First-principles data

## luzonite Ga0.75Al0.25As, Cd at the Ga position (CdGa), alloy with an ordered atomic arrangement
DD-RSH-CAM results
nearest-neighbor Cd-As distance (charge state -1): 2.58 Å
off-centre displacement of the Cd atom at charge -1: 0.01 Å